Calculated properties

Crystal	System	Functional	Remark	Result
Si(100)-(2×1) surface made up of H–Si–Si–NH$_{2}$ dimers with all NH$_{2}$ groups on one side of the row	band of the rock of NH2 bonded to Hf and Si (one mode per cell) at the reacting site after the step N-H* + HfCl4 → N-HfCl3* + HCl, 1.2 nm² per periodic cell	PBEsol	not checked against measurements; the product may have lower forms	infrared intensity per cell for polarization perpendicular to the surface 0.2 km/mol
hydroxylated (0001) surface of α-Al$_{2}$O$_{3}$ at a bridging OH coverage of 15.3 nm⁻²	band of the Mo-O stretch of O bonded to Al and Mo (one mode per cell) at the reacting site after the step O-H* + MoF6 → O-MoF5* + HF, 1.4 nm² per periodic cell	PBEsol	not checked against measurements; the product may have lower forms; rough, from few k-points	infrared intensity per cell, sum of the two in-plane polarizations 2.8 km/mol
a-SiO$_{2}$ surface at a coverage of 4.1 OH/nm²	band of the C-H stretch of CH3 bonded to C (one mode per cell) at the reacting site before the step O-H* + O-Hf(NEtMe)3* → (O)2Hf(NEtMe)2* + HNEtMe (earlier: Hf(NEtMe)4 binds at O-H and loses NEtMe as HNEtMe), 1.5 nm² per periodic cell	PBEsol	not checked against measurements; one small patch, and a learned potential made the glass	infrared intensity per cell for polarization perpendicular to the surface 0.2 km/mol
(0001) surface of β-Si$_{3}$N$_{4}$ bearing 6.0 NH$_{2}$ and 6.0 NH per square nanometer	band of the Si-N stretch of NH2 bonded to Si (mixed with the motion of the slab's own bonds; one mode per cell) at the reacting site after the step N-H* + HfCp(NMe2)3 → N-Hf(C5H5)(NMe2)2* + HNMe2, 1.5 nm² per periodic cell	rev-vdW-DF2	not checked against measurements; the product may have lower forms	infrared intensity per cell for polarization perpendicular to the surface 0.0 km/mol
Ge(100)-(2×1), with one OH and one H on each dimer, and every OH on the same side of the row	band of the rock of CH3 bonded to N (the higher in wavenumber of 2 such; 3 modes per cell) at the reacting site after the step O-H* + Hf(NEtMe)4 → O-Hf(NEtMe)3* + HNEtMe, 1.3 nm² cell	r²SCAN+rVV10	not checked against measurements; this method's intensities are noisy on Si and Ge, and weak ones by twofold or more; the product may have lower forms	infrared intensity per cell for polarization perpendicular to the surface 8.3 km/mol